Computed values

compound  system  theory  remark  result
β-Si3N4(0001) with 6.0 NH2 and 6.0 NH per nm²  reaction N-H* + SiHCl3 → N-SiHCl2* + HCl (first ligand exchange), 1.50 nm² cell  r2SCAN+rVV10  this method missed its lab check on barriers; a lower path may exist  energy barrier measured from the adsorbed state 0.38 eV; E_a,overall incl. desorption (largest energy increase from any state to a later one) 0.63 eV
GaF3(01-12) + 1 GaF3 unit  ligand transfer F* + SiCl2(CH3)2 → Cl* + SiFCl(CH3)2, which hands Cl to the added Ga atom (originally bonded to 6 F), 2.01 nm^2 surface supercell  r2SCAN+rVV10  this method missed its lab check on barriers; a bond has opened before the start, over an unknown barrier; a higher saddle may lie on the way; the barrier may be largely the molecule's release from another site  energy barrier from the adsorbed state 1.26 eV; energy of the TS referenced to the separated reactants 0.17 eV; energy barrier of the back reaction from the adsorbed products 0.54 eV
OH-terminated α-cristobalite SiO2(101), 4.9 single SiOH/nm²  reaction O-Co(C5H5)* + iPrOH → O-Co(OiPr)* + CpH (co-reactant's ligand exchange; following O-H* + CoCp2 → O-Co(C5H5)* + CpH; the grafted Co is bonded to one O and one OH of the surface), periodic surface cell, 1.63 nm²  rev-vdW-DF2//r2SCAN+rVV10  r2SCAN+rVV10 missed its lab check on barriers; a second program differs on some of this step's energies; its electronic state is in doubt; the reference surface isn't in its lowest form; the reference surface relaxed to a lower form  energy barrier measured from the adsorbed state 1.16 eV; E_a,overall incl. desorption (largest energy increase from any state to a later one) 1.44 eV
OH-terminated amorphous Al2O3 (7.2 OH/nm²)  reaction O-H* + AlMe3 → O-AlMe2* + CH4 (first ligand exchange), periodic surface cell, 1.11 nm²  RPBE//r2SCAN+rVV10  r2SCAN+rVV10 missed its lab check on barriers; one patch of a glass that a learned potential made  energy barrier measured from the adsorbed state 0.39 eV; apparent barrier referenced to separated reactants -0.35 eV; reverse barrier height with respect to the products in their adsorbed state 1.82 eV
zinc-blende-structure ZnS(110), clean  etch step NF3(g) → F (on 1 Zn) + NF2 (on 1 S) (NF3 breaking its N-F bond), 1.22 nm^2 surface supercell  HSE06-D3(BJ)//r2SCAN+rVV10  not checked against measurements  energy barrier from the adsorbed state 0.78 eV; energy of the TS referenced to the separated reactants 0.57 eV; energy barrier for the back reaction 0.66 eV; effective barrier, defined as the largest rise from any state to a later state 0.78 eV
chlorine-passivated Si(100)-2×1 surface with one chlorine atom on each dimer atom  etch step (*Si)2(*SiCl)SnCl + Cl2(g) → (*Si)2SnCl2 + *SiCl2 (Cl2 breaking the Sn-Si dimer bond; Sn in place of the reacting Si atom), supercell cross-section 1.18 nm²  RPBE//r2SCAN+rVV10  r2SCAN+rVV10 missed its lab check on barriers; a lower path may exist; a spin crossing wasn't calculated; a state is metallic, and so sensitive to the k-mesh; its electronic state is in doubt  activation energy E_a with respect to the adsorbed reactant state 1.60 eV; ΔE‡ measured from the separated reactants 1.74 eV; overall E_a (max. rise from any state to a later state) 1.74 eV
(NH2 + H)/GaN(10-10) at a coverage of one NH2 on each surface Ga and one H on each surface N  reaction N-H* + TiCl4 → N-TiCl3* + HCl (first ligand exchange), slab area 0.99 nm² per cell  rev-vdW-DF2//r2SCAN+rVV10  r2SCAN+rVV10 missed its lab check on barriers; a higher saddle may lie on the way  reaction barrier with respect to the adsorbed initial state 0.88 eV; E(TS) − E(separated reactants) -0.72 eV; reverse activation energy from an intermediate 0.65 eV; overall ΔE‡ including the desorption step (greatest rise from any state to any that follows it) 1.10 eV
clean GaN(10-10)  reaction Ga(CH3)3(g) → Ga(CH3)2* + CH3* (dissociative adsorption; Ga(CH3)2 goes to the N atom and CH3 to the B atom) at two bonded surface atoms (bare B and bare N), 1.32 nm² cell  rev-vdW-DF2//r2SCAN+rVV10  r2SCAN+rVV10 missed its lab check on barriers  energy barrier measured from the adsorbed state 0.82 eV; apparent barrier referenced to separated reactants -0.34 eV; activation energy for the back reaction 0.65 eV
otherwise adsorbate-free GaAs(110) surface  reaction AsH3(g) + Cl* → AsH2* + HCl(g) (exchange with a surface group; the molecule's H atom bonds to the surface group's Cl atom, and the rest of the molecule stays on the surface) at a surface Ga atom, with an H-terminated As neighbour, 1.35 nm² supercell  r2SCAN+rVV10  not checked against measurements; the barrier may be largely the molecule's release from another site  energy barrier measured from the adsorbed state 1.38 eV; apparent barrier referenced to separated reactants 0.50 eV; reverse barrier height with respect to the products in their adsorbed state 0.01 eV; E_a,overall incl. desorption (largest energy increase from any state to a later one) 1.75 eV
unpassivated Pt(111) surface  reaction Et* + H* → C2H6 (ligand's removal by adsorbed hydrogen; following C2H6 → Et* + H*), periodic surface cell, 1.07 nm²  RPBE//r2SCAN+rVV10  not checked against measurements; its electronic state is in doubt  E_a 0.77 eV; reverse barrier height with respect to the products in their adsorbed state 0.89 eV
InN(0001) with co-adsorbed H on surrounding sites  reaction NH2* + H* → NH3(g) (recombinative desorption) at two neighbouring top atoms (In-NH2 and In-H), three out of four top-layer atoms carry H, 1.30 nm² simulation cell  RPBE//r2SCAN+rVV10  r2SCAN+rVV10 missed its lab check on barriers; the surface rearranged as it relaxed  E_a 1.10 eV
hydroxylated (111) surface of bixbyite-type In2O3, bearing 3.4 bridging OH groups per square nanometre  reaction O-H* + InMe2(OiPr) → O-InMe(OiPr)* + CH4 (first ligand exchange), periodic surface cell, 1.78 nm²  HSE06-D3(BJ)//r2SCAN+rVV10  r2SCAN+rVV10 missed its lab check on barriers  energy barrier measured from the adsorbed state 1.61 eV; apparent barrier referenced to separated reactants -1.20 eV; reverse barrier height with respect to the products in their adsorbed state 1.41 eV
clean adatom-covered Ge(111)-(2×2) surface  reaction GeCl4(g) → GeCl3* + Cl* (dissociative adsorption; GeCl3 goes to the Ge rest atom and Cl to the Ge adatom) at an adatom and the nearest rest atom (bare Ge and bare Ge), periodic surface cell, 1.66 nm²  HSE06-D3(BJ)//r2SCAN+rVV10  r2SCAN+rVV10 missed its lab check on barriers; the saddle may be that of another motion  energy barrier measured from the adsorbed state 0.02 eV; apparent barrier referenced to separated reactants -0.72 eV; activation energy for the back reaction 1.57 eV; energetic span of the reaction path (largest rise from any state to a later one) 0.02 eV
tetragonal SrTiO3(001) exposing a bare TiO2 surface plane  etch step PF3(g) → F (on 1 Ti) + PF2 (on 1 O and 1 Ti) (PF3 breaking its P-F bond), 1.21 nm^2 surface supercell  rev-vdW-DF2//r2SCAN+rVV10  not checked against measurements  energy barrier from the adsorbed state 0.03 eV; energy of the TS referenced to the separated reactants -0.44 eV; energy barrier for the back reaction 1.43 eV; effective barrier, defined as the largest rise from any state to a later state 0.03 eV
unpassivated Cu(111) surface  reaction SiH3* → SiH2* + H* (further dissociation; following SiH4 → SiH3* + H*; the grafted Si is bonded to three Cu of the surface), periodic surface cell, 0.88 nm²  r2SCAN+rVV10  not checked against measurements  E_a 0.28 eV; activation energy for the back reaction 0.15 eV
otherwise H-covered diamond(110)  reaction Br* + H* → HBr(g) (recombinative desorption) at two bonded surface atoms (C-Br and C-H), 1.07 nm² cell  r2SCAN+rVV10  this method missed its lab check on barriers; a higher saddle may lie on the way; a lower path may exist; the products lie above the transition state; the saddle covers only part of the step; the saddle may be that of another motion; the surface rearranged as it relaxed  E_a 2.04 eV; E_a,overall incl. desorption (largest energy increase from any state to a later one) 2.51 eV